Calculated properties

According to WC, LaYAl2O6 (R32) (remark: doubtful: it includes the strain energy of another functional's geometry) has a mixing enthalpy with respect to R-3c LaAlO3 and R-3c YAlO3 of 15.39 meV atom⁻¹.